Calculated properties

With DFT (r2SCAN), we obtain for TiPd2Cu (No. 123) a formation energy from the elements of -0.47 eV atom⁻¹.
Calculations on C14H17Cl3CuN2O2 (No. 2) with r2SCAN+rVV10 yield a formation energy from the elements of -0.18 eV atom⁻¹.
Calculations on TlBi3F10 (No. 225) with DFT (r2SCAN) yield a formation energy from the elements of -2.52 eV atom⁻¹.
With DFT (r2SCAN), we obtain for Zr2Pd2Zn3 (No. 12) a formation energy from the elements of -0.54 eV atom⁻¹.
Calculations on Tl2NpI4Br2 (No. 12) with r2SCAN+U yield a formation energy from the elements of -1.11 eV atom⁻¹.
With DFT (r2SCAN), we obtain for Cu3SF2 (Imm2) a formation energy from the elements of -0.93 eV atom⁻¹.
With DFT (r2SCAN), we obtain for Y2Pd2B2CN (No. 99) a formation energy from the elements of -0.90 eV atom⁻¹.
Calculations on MgIrTlH6 (No. 149) with DFT (r2SCAN) yield a formation energy from the elements of -0.23 eV atom⁻¹.